Relaxed structures from a DFT study of these cases:
- a layer of atomic H on the Si-terminated Mo3Si(110) surface; 10.3 H atoms/nm²
- subsurface interstitial H under the Si-terminated Mo3Si(110) surface
- inward diffusion of H at the Si-terminated Mo3Si(110) surface
- outward diffusion of H at the Si-terminated Mo3Si(110) surface
- the transition state for diffusion of H into the Si-terminated Mo3Si(110) surface

They can include metastable forms, forms that only their symmetry keeps from distorting, and reference structures, such as a clean host or a free molecule. Many lattices were held, and may come from another functional. Learned potentials proposed many of the starting structures, and made any amorphous part.

A slab (7 H, 36 Mo and 16 Si atoms), relaxed in rev-vdW-DF2 with the first 16 atoms held:
59
Lattice="8.4742 0 0 -2.8247 7.9895 0 0 0 23.9" pbc="T T F"
Si 0 0 5.5
Si 4.237 0 5.5
Si -1.412 3.995 5.5
Si 2.825 3.995 5.5
Mo 6.356 1.498 6.365
Mo 0.706 2.497 6.365
Mo 0.706 5.493 6.365
Mo 3.531 6.491 6.365
Mo 2.119 0 7.23
Mo 3.531 1.997 7.23
Mo 4.943 3.995 7.23
Mo -2.119 5.992 7.23
Mo 7.768 0.499 8.095
Mo -0.706 3.495 8.095
Mo 2.119 4.494 8.095
Mo 2.119 7.49 8.095
Si 1.414 1.996 8.932
Si 5.652 1.995 8.933
Si -0.001 5.993 8.932
Si 4.239 5.993 8.931
Mo 3.516 0.509 9.837
Mo 3.548 3.483 9.831
Mo 6.342 4.504 9.837
Mo -2.101 7.48 9.836
Mo -0.7 1.995 10.659
Mo 0.704 3.996 10.652
Mo 2.119 5.993 10.652
Mo 3.538 7.983 10.663
Mo 4.944 2.496 11.548
Mo 2.105 1.5 11.56
Mo 4.942 5.499 11.561
Mo -0.701 6.49 11.56
Si -1.394 3.989 12.411
Si 2.805 4.011 12.407
Si 1.449 7.962 12.425
Si 5.647 7.987 12.423
Mo 6.439 1.448 13.258
Mo 0.642 2.573 13.28
Mo 0.779 5.44 13.272
Mo 3.46 6.514 13.284
Mo 3.539 1.994 14.044
Mo 2.127 0.035 14.097
Mo 4.966 3.952 14.1
Mo -2.103 5.974 14.148
Mo 7.889 0.429 15.058
Mo 2.353 4.323 15.138
Mo 1.916 7.655 15.173
Mo -0.852 3.574 15.266
H -1.83 7.321 15.484
Si 5.754 1.922 15.641
H 6.05 4.675 15.553
Si 0.187 5.831 15.637
Si 1.305 2.063 15.659
Si 4.066 6.163 15.676
H 2.082 3.294 16.625
H 3.222 4.978 16.618
H 0.99 6.944 16.631
H 5.03 0.727 16.657
H -0.705 3.517 16.983

A slab (7 H, 36 Mo and 16 Si atoms), relaxed in rev-vdW-DF2 with the first 16 atoms held:
59
Lattice="8.4742 0 0 -2.8247 7.9895 0 0 0 23.9" pbc="T T F"
Si 0 0 5.5
Si 4.237 0 5.5
Si -1.412 3.995 5.5
Si 2.825 3.995 5.5
Mo 6.356 1.498 6.365
Mo 0.706 2.497 6.365
Mo 0.706 5.493 6.365
Mo 3.531 6.491 6.365
Mo 2.119 0 7.23
Mo 3.531 1.997 7.23
Mo 4.943 3.995 7.23
Mo -2.119 5.992 7.23
Mo 7.768 0.499 8.095
Mo -0.706 3.495 8.095
Mo 2.119 4.494 8.095
Mo 2.119 7.49 8.095
Si 1.41 1.999 8.933
Si 5.653 1.997 8.934
Si -0.002 5.991 8.93
Si 4.238 5.991 8.933
Mo 3.514 0.511 9.833
Mo 3.547 3.486 9.834
Mo 6.338 4.506 9.834
Mo -2.105 7.478 9.839
Mo 7.767 1.995 10.67
Mo 0.699 4.001 10.663
Mo 2.118 5.991 10.651
Mo 3.536 7.985 10.656
Mo 2.113 1.501 11.547
Mo 4.944 2.499 11.555
Mo 4.938 5.496 11.566
Mo -0.704 6.482 11.559
Si 8.45 0.004 12.433
Si -1.407 3.994 12.415
Si 2.792 4.018 12.421
Si 1.447 7.967 12.401
Mo 6.416 1.431 13.273
Mo 0.633 2.557 13.27
Mo 0.795 5.465 13.286
Mo 3.451 6.534 13.29
Mo 2.122 0.022 14.047
Mo 3.533 1.993 14.06
Mo 4.922 3.963 14.095
Mo 6.348 5.998 14.128
Mo -0.868 3.603 15.021
Mo 7.916 0.444 15.131
Mo 2.311 4.327 15.193
Mo 1.89 7.675 15.165
H 6.032 4.686 15.487
H -1.792 7.33 15.475
Si 1.362 2.052 15.616
Si 5.768 1.935 15.674
Si 0.167 5.829 15.67
Si 4.06 6.176 15.667
H 3.251 5.025 16.634
H 0.964 7.027 16.617
H 4.994 0.659 16.668
H 0.459 1.203 16.703
H 1.897 3.303 16.684

A slab (7 H, 36 Mo and 16 Si atoms), relaxed in rev-vdW-DF2 with the first 16 atoms held:
59
Lattice="8.4742 0 0 -2.8247 7.9895 0 0 0 23.9" pbc="T T F"
Si 0 0 5.5
Si 4.237 0 5.5
Si -1.412 3.995 5.5
Si 2.825 3.995 5.5
Mo 6.356 1.498 6.365
Mo 0.706 2.497 6.365
Mo 0.706 5.493 6.365
Mo 3.531 6.491 6.365
Mo 2.119 0 7.23
Mo 3.531 1.997 7.23
Mo 4.943 3.995 7.23
Mo -2.119 5.992 7.23
Mo 7.768 0.499 8.095
Mo -0.706 3.495 8.095
Mo 2.119 4.494 8.095
Mo 2.119 7.49 8.095
Si 1.411 1.998 8.932
Si 5.652 1.996 8.933
Si 0.001 5.991 8.931
Si 4.238 5.991 8.932
Mo 3.514 0.509 9.837
Mo 3.55 3.485 9.832
Mo 6.339 4.507 9.838
Mo -2.102 7.476 9.832
Mo -0.705 1.995 10.67
Mo 0.703 3.998 10.661
Mo 2.118 5.991 10.654
Mo 3.539 7.985 10.656
Mo 2.113 1.497 11.549
Mo 4.942 2.499 11.557
Mo 4.938 5.503 11.561
Mo -0.709 6.487 11.563
Si -1.408 3.994 12.422
Si 2.8 4.025 12.416
Si 1.433 7.964 12.392
Si 5.65 7.987 12.431
Mo 6.432 1.421 13.27
Mo 0.644 2.565 13.262
Mo 0.784 5.456 13.278
Mo 3.457 6.527 13.282
Mo 3.542 2.001 14.045
Mo 4.932 3.971 14.084
Mo 6.339 5.991 14.15
Mo -0.707 7.983 14.115
Mo -0.842 3.557 15.075
Mo 7.875 0.498 15.165
Mo 2.321 4.355 15.183
Mo 1.952 7.624 15.18
H 3.227 0.729 15.519
H 6.079 4.674 15.511
H -1.868 7.313 15.517
Si 5.668 1.935 15.63
Si 1.316 2.094 15.616
Si 0.212 5.818 15.711
Si 4.078 6.17 15.68
H 7.308 1.965 16.372
H 3.314 4.97 16.624
H 2.058 3.27 16.658
H 2.032 7.57 16.907

A slab (7 H, 36 Mo and 16 Si atoms), relaxed in rev-vdW-DF2 with the first 16 atoms held:
59
Lattice="8.4742 0 0 -2.8247 7.9895 0 0 0 23.9" pbc="T T F"
Si 0 0 5.5
Si 4.237 0 5.5
Si -1.412 3.995 5.5
Si 2.825 3.995 5.5
Mo 6.356 1.498 6.365
Mo 0.706 2.497 6.365
Mo 0.706 5.493 6.365
Mo 3.531 6.491 6.365
Mo 2.119 0 7.23
Mo 3.531 1.997 7.23
Mo 4.943 3.995 7.23
Mo -2.119 5.992 7.23
Mo 7.768 0.499 8.095
Mo -0.706 3.495 8.095
Mo 2.119 4.494 8.095
Mo 2.119 7.49 8.095
Si 1.414 1.996 8.932
Si 5.648 1.998 8.929
Si 0 5.992 8.929
Si 4.239 5.992 8.93
Mo 3.513 0.51 9.836
Mo 3.547 3.484 9.835
Mo 6.34 4.507 9.838
Mo -2.102 7.479 9.837
Mo 7.766 2.001 10.648
Mo 0.707 3.996 10.653
Mo 2.121 5.99 10.653
Mo 3.53 7.988 10.652
Mo 2.108 1.505 11.557
Mo 4.954 2.489 11.552
Mo 4.935 5.498 11.559
Mo -0.697 6.486 11.556
Si 8.46 0.011 12.403
Si -1.399 3.99 12.403
Si 2.8 4.011 12.423
Si 1.44 7.965 12.417
Mo 6.444 1.443 13.268
Mo 0.623 2.555 13.277
Mo 0.776 5.436 13.279
Mo 3.461 6.538 13.277
Mo 3.529 1.994 14.046
Mo 2.097 0.019 14.097
Mo 4.953 3.961 14.095
Mo -2.111 6.01 14.143
Mo 2.326 4.335 15.149
Mo 1.892 7.653 15.143
Mo 7.935 0.397 15.211
Mo -0.855 3.605 15.216
H 6.047 4.679 15.522
Si 5.775 1.92 15.629
Si 1.328 2.032 15.64
Si 0.112 5.907 15.635
Si 4.114 6.134 15.632
H 5.073 0.73 16.624
H 1.989 3.253 16.632
H 3.269 5.063 16.616
H 1.081 6.909 16.639
H 7.761 0.496 16.925
H -0.689 3.505 16.928

A slab (7 H, 36 Mo and 16 Si atoms), relaxed in rev-vdW-DF2 with the first 16 atoms held:
59
Lattice="8.4742 0 0 -2.8247 7.9895 0 0 0 23.9" pbc="T T F"
Si 0 0 5.5
Si 4.237 0 5.5
Si -1.412 3.995 5.5
Si 2.825 3.995 5.5
Mo 6.356 1.498 6.365
Mo 0.706 2.497 6.365
Mo 0.706 5.493 6.365
Mo 3.531 6.491 6.365
Mo 2.119 0 7.23
Mo 3.531 1.997 7.23
Mo 4.943 3.995 7.23
Mo -2.119 5.992 7.23
Mo 7.768 0.499 8.095
Mo -0.706 3.495 8.095
Mo 2.119 4.494 8.095
Mo 2.119 7.49 8.095
Si 1.415 1.994 8.93
Si 5.652 1.996 8.93
Si 0.001 5.992 8.931
Si 4.239 5.992 8.93
Mo 3.513 0.511 9.838
Mo 3.548 3.485 9.834
Mo 6.341 4.506 9.838
Mo -2.102 7.476 9.835
Mo -0.703 1.994 10.655
Mo 0.707 3.992 10.651
Mo 2.123 5.988 10.652
Mo 3.534 7.984 10.655
Mo 4.948 2.491 11.547
Mo 2.102 1.507 11.556
Mo 4.937 5.498 11.562
Mo -0.697 6.483 11.555
Si 8.458 0.008 12.421
Si -1.394 3.989 12.395
Si 2.804 4.003 12.419
Si 1.456 7.955 12.411
Mo 6.437 1.438 13.261
Mo 0.628 2.567 13.301
Mo 0.797 5.433 13.28
Mo 3.463 6.523 13.295
Mo -0.699 7.987 14.049
Mo 3.536 1.985 14.052
Mo 4.948 3.962 14.098
Mo -2.097 5.996 14.133
Mo 7.966 0.399 15.096
Mo -0.877 3.623 15.194
Mo 2.326 4.32 15.173
Mo 1.907 7.657 15.168
H 6.025 4.697 15.526
Si 5.773 1.925 15.618
Si 1.378 2.003 15.615
Si 0.124 5.913 15.629
Si 4.118 6.155 15.665
H 5.091 0.737 16.644
H 3.27 5.031 16.623
H 0.437 1.117 16.67
H 1.907 3.256 16.659
H 1.08 6.913 16.651
H -0.684 3.476 16.902

A slab (7 H, 36 Mo and 16 Si atoms), relaxed in rev-vdW-DF2 with the first 16 atoms held:
59
Lattice="8.4742 0 0 -2.8247 7.9895 0 0 0 23.9" pbc="T T F"
Si 0 0 5.5
Si 4.237 0 5.5
Si -1.412 3.995 5.5
Si 2.825 3.995 5.5
Mo 6.356 1.498 6.365
Mo 0.706 2.497 6.365
Mo 0.706 5.493 6.365
Mo 3.531 6.491 6.365
Mo 2.119 0 7.23
Mo 3.531 1.997 7.23
Mo 4.943 3.995 7.23
Mo -2.119 5.992 7.23
Mo 7.768 0.499 8.095
Mo -0.706 3.495 8.095
Mo 2.119 4.494 8.095
Mo 2.119 7.49 8.095
Si 1.415 1.993 8.931
Si 5.654 1.995 8.931
Si 0 5.991 8.931
Si 4.239 5.993 8.934
Mo 3.517 0.506 9.843
Mo 3.549 3.483 9.829
Mo 6.342 4.506 9.837
Mo -2.1 7.477 9.832
Mo -0.699 1.995 10.657
Mo 0.71 3.993 10.651
Mo 2.119 5.994 10.654
Mo 3.532 7.986 10.664
Mo 4.944 2.496 11.545
Mo 2.104 1.5 11.56
Mo 4.943 5.497 11.566
Mo -0.702 6.49 11.563
Si -1.385 3.987 12.402
Si 2.812 4.012 12.408
Si 1.441 7.959 12.431
Si 5.644 7.989 12.417
Mo 6.437 1.444 13.256
Mo 0.65 2.575 13.279
Mo 0.785 5.437 13.282
Mo 3.462 6.513 13.284
Mo 3.546 2.011 14.038
Mo 2.099 0.005 14.111
Mo 4.964 3.964 14.099
Mo -2.1 5.992 14.147
Mo 7.892 0.405 15.047
Mo 2.341 4.335 15.141
Mo -0.864 3.597 15.237
Mo 1.936 7.636 15.191
H 3.218 0.755 15.497
H 6.044 4.686 15.544
Si 5.795 1.916 15.636
Si 0.152 5.864 15.649
Si 1.241 2.047 15.654
Si 4.12 6.129 15.67
H 2.128 3.161 16.577
H 3.207 4.989 16.632
H 5.12 0.683 16.668
H 1.146 6.865 16.669
H -0.732 3.541 16.956

A slab (7 H, 36 Mo and 16 Si atoms), relaxed in rev-vdW-DF2 with the first 16 atoms held:
59
Lattice="8.4742 0 0 -2.8247 7.9895 0 0 0 23.9" pbc="T T F"
Si 0 0 5.5
Si 4.237 0 5.5
Si -1.412 3.995 5.5
Si 2.825 3.995 5.5
Mo 6.356 1.498 6.365
Mo 0.706 2.497 6.365
Mo 0.706 5.493 6.365
Mo 3.531 6.491 6.365
Mo 2.119 0 7.23
Mo 3.531 1.997 7.23
Mo 4.943 3.995 7.23
Mo -2.119 5.992 7.23
Mo 7.768 0.499 8.095
Mo -0.706 3.495 8.095
Mo 2.119 4.494 8.095
Mo 2.119 7.49 8.095
Si 1.413 1.995 8.931
Si 5.652 1.995 8.931
Si 0.001 5.992 8.932
Si 4.24 5.993 8.929
Mo 3.514 0.509 9.837
Mo 3.549 3.483 9.831
Mo 6.342 4.506 9.839
Mo -2.098 7.477 9.833
Mo -0.704 1.999 10.66
Mo 0.704 3.994 10.654
Mo 2.122 5.99 10.65
Mo 3.535 7.984 10.66
Mo 4.947 2.493 11.546
Mo 2.105 1.502 11.558
Mo 4.938 5.5 11.558
Mo -0.697 6.486 11.562
Si 8.471 0.004 12.406
Si -1.392 3.992 12.416
Si 2.805 4.004 12.4
Si 1.45 7.954 12.419
Mo 6.445 1.45 13.258
Mo 0.641 2.571 13.288
Mo 0.785 5.421 13.287
Mo 3.457 6.511 13.286
Mo 3.536 1.986 14.045
Mo 2.121 0.013 14.091
Mo 4.953 3.968 14.086
Mo -2.11 5.998 14.136
Mo 7.934 0.404 15.019
Mo 2.362 4.315 15.145
Mo 1.927 7.638 15.168
Mo -0.819 3.568 15.287
H 6.09 4.654 15.519
Si 5.738 1.927 15.594
Si 1.353 2.01 15.642
Si 0.109 5.93 15.603
Si 4.132 6.152 15.663
H 5.104 0.736 16.639
H 2.084 3.31 16.635
H 3.267 5.004 16.605
H 1.115 6.856 16.646
H -0.969 3.18 17.118
H -0.528 3.917 17.111

A slab (7 H, 36 Mo and 16 Si atoms), relaxed in rev-vdW-DF2 with the first 16 atoms held:
59
Lattice="8.4742 0 0 -2.8247 7.9895 0 0 0 23.9" pbc="T T F"
Si 0 0 5.5
Si 4.237 0 5.5
Si -1.412 3.995 5.5
Si 2.825 3.995 5.5
Mo 6.356 1.498 6.365
Mo 0.706 2.497 6.365
Mo 0.706 5.493 6.365
Mo 3.531 6.491 6.365
Mo 2.119 0 7.23
Mo 3.531 1.997 7.23
Mo 4.943 3.995 7.23
Mo -2.119 5.992 7.23
Mo 7.768 0.499 8.095
Mo -0.706 3.495 8.095
Mo 2.119 4.494 8.095
Mo 2.119 7.49 8.095
Si 1.415 1.997 8.931
Si 5.648 1.997 8.933
Si 0 5.992 8.931
Si 4.237 5.991 8.931
Mo 3.515 0.51 9.837
Mo 3.55 3.485 9.834
Mo 6.341 4.503 9.836
Mo -2.105 7.479 9.837
Mo -0.706 2 10.649
Mo 0.706 3.996 10.657
Mo 2.12 5.995 10.656
Mo 3.533 7.987 10.654
Mo 2.11 1.505 11.558
Mo 4.954 2.491 11.557
Mo 4.942 5.492 11.563
Mo -0.701 6.491 11.553
Si 8.467 0.007 12.406
Si -1.406 3.985 12.414
Si 2.803 4.012 12.414
Si 1.445 7.969 12.432
Mo 6.438 1.438 13.27
Mo 0.61 2.537 13.275
Mo 0.773 5.448 13.26
Mo 3.477 6.546 13.27
Mo 3.528 1.997 14.044
Mo 2.115 0.042 14.102
Mo 4.949 3.969 14.127
Mo -2.119 5.997 14.139
Mo 2.319 4.33 15.061
Mo 7.936 0.394 15.209
Mo -0.863 3.587 15.231
Mo 1.923 7.622 15.172
H 6.063 4.692 15.546
H -1.808 7.292 15.544
Si 5.762 1.903 15.64
Si 0.172 5.832 15.627
Si 1.317 2.095 15.665
Si 4.039 6.084 15.688
H 2.052 3.281 16.643
H 0.927 6.96 16.624
H 5.054 0.711 16.651
H 7.754 0.423 16.922
H -0.69 3.509 16.943

A slab (7 H, 36 Mo and 16 Si atoms), relaxed in rev-vdW-DF2 with the first 16 atoms held:
59
Lattice="8.4742 0 0 -2.8247 7.9895 0 0 0 23.9" pbc="T T F"
Si 0 0 5.5
Si 4.237 0 5.5
Si -1.412 3.995 5.5
Si 2.825 3.995 5.5
Mo 6.356 1.498 6.365
Mo 0.706 2.497 6.365
Mo 0.706 5.493 6.365
Mo 3.531 6.491 6.365
Mo 2.119 0 7.23
Mo 3.531 1.997 7.23
Mo 4.943 3.995 7.23
Mo -2.119 5.992 7.23
Mo 7.768 0.499 8.095
Mo -0.706 3.495 8.095
Mo 2.119 4.494 8.095
Mo 2.119 7.49 8.095
Si 1.414 1.996 8.933
Si 5.647 1.999 8.926
Si -0.001 5.993 8.93
Si 4.238 5.992 8.933
Mo 3.513 0.51 9.838
Mo 3.548 3.485 9.839
Mo 6.339 4.505 9.836
Mo -2.102 7.477 9.837
Mo 7.765 2.001 10.648
Mo 6.352 0 10.652
Mo 0.702 3.998 10.655
Mo 2.116 5.995 10.655
Mo 4.961 2.489 11.548
Mo 2.105 1.507 11.554
Mo 4.94 5.496 11.558
Mo -0.699 6.487 11.559
Si 8.454 0.022 12.402
Si -1.406 3.991 12.411
Si 2.814 4.015 12.409
Si 1.436 7.969 12.423
Mo 6.434 1.45 13.273
Mo 0.64 2.581 13.286
Mo 0.78 5.44 13.28
Mo 3.463 6.537 13.262
Mo 3.518 2.003 14.034
Mo 2.098 0.023 14.088
Mo 4.917 3.983 14.127
Mo -2.12 6.018 14.128
Mo 1.907 7.639 15.141
Mo 7.924 0.379 15.177
Mo -0.888 3.611 15.21
Mo 2.249 4.398 15.236
H 6.047 4.718 15.527
Si 5.75 1.927 15.63
Si 1.31 2.007 15.637
Si 0.112 5.903 15.642
Si 4.08 6.098 15.673
H 5.069 0.738 16.621
H 1.98 3.161 16.625
H 0.966 7.013 16.618
H 7.739 0.464 16.891
H -0.767 3.503 16.927
H 2.095 4.828 16.893

A slab (7 H, 36 Mo and 16 Si atoms), relaxed in rev-vdW-DF2 with the first 16 atoms held:
59
Lattice="8.4742 0 0 -2.8247 7.9895 0 0 0 23.9" pbc="T T F"
Si 0 0 5.5
Si 4.237 0 5.5
Si -1.412 3.995 5.5
Si 2.825 3.995 5.5
Mo 6.356 1.498 6.365
Mo 0.706 2.497 6.365
Mo 0.706 5.493 6.365
Mo 3.531 6.491 6.365
Mo 2.119 0 7.23
Mo 3.531 1.997 7.23
Mo 4.943 3.995 7.23
Mo -2.119 5.992 7.23
Mo 7.768 0.499 8.095
Mo -0.706 3.495 8.095
Mo 2.119 4.494 8.095
Mo 2.119 7.49 8.095
Si 1.414 1.997 8.931
Si 5.649 1.997 8.93
Si 0.002 5.991 8.93
Si 4.237 5.992 8.93
Mo 3.514 0.509 9.836
Mo 3.55 3.484 9.835
Mo 6.341 4.506 9.836
Mo -2.101 7.477 9.836
Mo 7.764 2.005 10.651
Mo 0.705 3.995 10.658
Mo 2.122 5.993 10.655
Mo 3.53 7.988 10.651
Mo 2.107 1.507 11.554
Mo 4.958 2.489 11.554
Mo 4.939 5.495 11.559
Mo -0.695 6.487 11.553
Si 8.466 0.015 12.388
Si -1.408 3.991 12.42
Si 2.803 4.007 12.407
Si 1.447 7.963 12.427
Mo 6.45 1.441 13.277
Mo 0.612 2.543 13.282
Mo 0.775 5.428 13.275
Mo 3.475 6.543 13.273
Mo 3.527 1.991 14.039
Mo 2.107 0.024 14.091
Mo 4.935 3.987 14.115
Mo -2.131 6.025 14.126
Mo 2.326 4.327 15.069
Mo 7.966 0.382 15.185
Mo 1.935 7.603 15.165
Mo -0.841 3.585 15.264
H 6.092 4.681 15.52
Si 5.734 1.911 15.594
Si 1.38 2.041 15.64
Si 0.088 5.936 15.593
Si 4.094 6.076 15.683
H 5.134 0.715 16.635
H 2.039 3.301 16.646
H 1.057 6.858 16.643
H 7.763 0.419 16.904
H -0.991 3.163 17.082
H -0.521 3.886 17.086

A slab (7 H, 36 Mo and 16 Si atoms), relaxed in rev-vdW-DF2 with the first 16 atoms held:
59
Lattice="8.4742 0 0 -2.8247 7.9895 0 0 0 23.9" pbc="T T F"
Si 0 0 5.5
Si 4.237 0 5.5
Si -1.412 3.995 5.5
Si 2.825 3.995 5.5
Mo 6.356 1.498 6.365
Mo 0.706 2.497 6.365
Mo 0.706 5.493 6.365
Mo 3.531 6.491 6.365
Mo 2.119 0 7.23
Mo 3.531 1.997 7.23
Mo 4.943 3.995 7.23
Mo -2.119 5.992 7.23
Mo 7.768 0.499 8.095
Mo -0.706 3.495 8.095
Mo 2.119 4.494 8.095
Mo 2.119 7.49 8.095
Si 1.415 1.997 8.931
Si 5.649 1.998 8.932
Si 0.002 5.991 8.927
Si 4.237 5.992 8.931
Mo 3.515 0.512 9.836
Mo 3.55 3.484 9.834
Mo 6.338 4.509 9.837
Mo -2.1 7.477 9.833
Mo 7.764 2.004 10.645
Mo 0.708 3.995 10.657
Mo 2.123 5.991 10.656
Mo 3.529 7.986 10.654
Mo -0.689 6.49 11.544
Mo 2.108 1.509 11.558
Mo 4.954 2.488 11.558
Mo 4.932 5.499 11.563
Si -0.003 0.024 12.373
Si 2.809 4.009 12.414
Si 7.067 3.975 12.393
Si 1.45 7.966 12.424
Mo 6.439 1.434 13.282
Mo 0.611 2.542 13.283
Mo 0.782 5.442 13.267
Mo 3.461 6.535 13.302
Mo 3.52 2.003 14.048
Mo 2.105 0.028 14.092
Mo 4.948 3.966 14.128
Mo -2.046 5.983 14.097
H 4.816 6.755 14.577
Mo 2.288 4.338 15.066
Mo -0.874 3.612 15.208
Mo 1.875 7.642 15.193
Mo 7.916 0.427 15.262
H 6.045 4.715 15.521
Si 5.755 1.917 15.64
Si 0.105 5.905 15.632
Si 1.335 2.049 15.668
Si 3.913 6.091 15.919
H 1.99 3.272 16.64
H 5.031 0.74 16.655
H 0.992 6.948 16.671
H -0.703 3.556 16.924
H 7.732 0.574 16.965

A slab (7 H, 36 Mo and 16 Si atoms), relaxed in rev-vdW-DF2 with the first 16 atoms held:
59
Lattice="8.4742 0 0 -2.8247 7.9895 0 0 0 23.9" pbc="T T F"
Si 0 0 5.5
Si 4.237 0 5.5
Si -1.412 3.995 5.5
Si 2.825 3.995 5.5
Mo 6.356 1.498 6.365
Mo 0.706 2.497 6.365
Mo 0.706 5.493 6.365
Mo 3.531 6.491 6.365
Mo 2.119 0 7.23
Mo 3.531 1.997 7.23
Mo 4.943 3.995 7.23
Mo -2.119 5.992 7.23
Mo 7.768 0.499 8.095
Mo -0.706 3.495 8.095
Mo 2.119 4.494 8.095
Mo 2.119 7.49 8.095
Si 1.411 1.998 8.93
Si 5.652 1.997 8.93
Si 0 5.991 8.927
Si 4.236 5.993 8.934
Mo 3.511 0.513 9.833
Mo 3.559 3.478 9.832
Mo 6.336 4.509 9.835
Mo -2.104 7.478 9.832
Mo 0.708 3.997 10.648
Mo 2.12 5.997 10.648
Mo 6.356 0.005 10.665
Mo 7.761 2.002 10.663
Mo 2.094 1.51 11.541
Mo -0.698 6.491 11.546
Mo 4.974 2.479 11.554
Mo 4.942 5.499 11.563
Si 8.446 0.022 12.405
Si -1.398 3.989 12.401
Si 2.801 4.023 12.372
Si 1.444 7.961 12.407
Mo 0.609 2.554 13.282
Mo 0.783 5.438 13.262
Mo 3.465 6.543 13.289
Mo 6.429 1.467 13.377
Mo 3.465 2.034 13.973
Mo 2.124 0.012 14.067
Mo 4.922 3.991 14.072
Mo -2.11 5.994 14.121
H 5.067 1.449 14.74
Mo 2.315 4.332 15.056
Mo 8.031 0.315 15.196
Mo -0.833 3.599 15.215
Mo 1.955 7.603 15.153
H 6.053 4.623 15.501
Si 1.394 2.03 15.648
Si 0.112 5.913 15.619
Si 4.106 6.033 15.695
Si 6.292 1.736 16.128
H 2.058 3.24 16.629
H 1.063 6.888 16.638
H 5.068 0.863 16.715
H 7.555 0.578 16.898
H -0.56 3.489 16.918

A slab (7 H, 36 Mo and 16 Si atoms), relaxed in rev-vdW-DF2 with the first 16 atoms held:
59
Lattice="8.4742 0 0 -2.8247 7.9895 0 0 0 23.9" pbc="T T F"
Si 0 0 5.5
Si 4.237 0 5.5
Si -1.412 3.995 5.5
Si 2.825 3.995 5.5
Mo 6.356 1.498 6.365
Mo 0.706 2.497 6.365
Mo 0.706 5.493 6.365
Mo 3.531 6.491 6.365
Mo 2.119 0 7.23
Mo 3.531 1.997 7.23
Mo 4.943 3.995 7.23
Mo -2.119 5.992 7.23
Mo 7.768 0.499 8.095
Mo -0.706 3.495 8.095
Mo 2.119 4.494 8.095
Mo 2.119 7.49 8.095
Si 1.415 1.996 8.932
Si 5.643 2.008 8.926
Si -0.012 5.993 8.925
Si 4.242 5.989 8.922
Mo 3.506 0.516 9.836
Mo 3.55 3.485 9.845
Mo 6.355 4.496 9.837
Mo -2.103 7.478 9.847
Mo 6.347 0.053 10.617
Mo 2.066 5.984 10.618
Mo -0.703 2.013 10.658
Mo 0.703 3.986 10.669
Mo 2.112 1.507 11.57
Mo 4.956 2.482 11.568
Mo 4.998 5.452 11.603
Mo -0.692 6.492 11.567
H 3.534 6.49 11.567
Si 0.004 0.017 12.423
Si -1.391 3.977 12.438
Si 2.811 3.995 12.446
Si 1.445 7.965 12.448
Mo 6.445 1.437 13.292
Mo 0.623 2.539 13.302
Mo 0.781 5.44 13.287
Mo 3.47 6.548 13.376
Mo 2.112 0.018 14.122
Mo 3.536 1.988 14.067
Mo 4.952 3.968 14.156
Mo -2.112 6.015 14.165
Mo 2.302 4.341 15.09
Mo 7.957 0.375 15.211
Mo -0.858 3.604 15.231
Mo 1.906 7.628 15.224
H 6.065 4.697 15.56
Si 0.112 5.897 15.65
Si 5.784 1.902 15.657
Si 1.343 2.043 15.684
Si 4.096 6.063 15.756
H 5.107 0.724 16.686
H 2.018 3.223 16.66
H 1.026 6.896 16.694
H 7.782 0.43 16.928
H -0.686 3.517 16.946

A slab (7 H, 36 Mo and 16 Si atoms), relaxed in rev-vdW-DF2 with the first 16 atoms held:
59
Lattice="8.4742 0 0 -2.8247 7.9895 0 0 0 23.9" pbc="T T F"
Si 0 0 5.5
Si 4.237 0 5.5
Si -1.412 3.995 5.5
Si 2.825 3.995 5.5
Mo 6.356 1.498 6.365
Mo 0.706 2.497 6.365
Mo 0.706 5.493 6.365
Mo 3.531 6.491 6.365
Mo 2.119 0 7.23
Mo 3.531 1.997 7.23
Mo 4.943 3.995 7.23
Mo -2.119 5.992 7.23
Mo 7.768 0.499 8.095
Mo -0.706 3.495 8.095
Mo 2.119 4.494 8.095
Mo 2.119 7.49 8.095
Si 1.402 2.004 8.931
Si 5.659 2.014 8.905
Si 0 5.985 8.934
Si 4.24 5.983 8.929
Mo 3.468 0.51 9.812
Mo 3.545 3.49 9.842
Mo 6.343 4.508 9.843
Mo -2.1 7.474 9.843
Mo 3.564 7.962 10.642
Mo 7.762 2.004 10.656
Mo 0.704 3.992 10.668
Mo 2.121 5.979 10.667
H 4.788 0.771 11.046
Mo 2.091 1.505 11.571
Mo 4.959 2.524 11.582
Mo 4.935 5.494 11.573
Mo -0.705 6.483 11.573
Si 8.457 0.005 12.412
Si -1.407 3.983 12.427
Si 2.798 4.003 12.437
Si 1.393 7.888 12.592
Mo 6.437 1.425 13.298
Mo 0.603 2.529 13.303
Mo 0.76 5.413 13.295
Mo 3.468 6.528 13.292
Mo 2.073 0.015 14.14
Mo 3.508 1.98 14.065
Mo 4.937 3.957 14.142
Mo 6.342 6.003 14.152
Mo 2.293 4.325 15.089
Mo 7.94 0.364 15.211
Mo -0.877 3.59 15.237
Mo 1.916 7.586 15.219
H 6.051 4.687 15.547
Si 5.756 1.894 15.653
Si 1.322 2.041 15.691
Si 0.088 5.888 15.656
Si 4.072 6.058 15.703
H 5.08 0.725 16.671
H 2.003 3.225 16.666
H 1.025 6.871 16.691
H 7.761 0.414 16.927
H -0.712 3.502 16.951
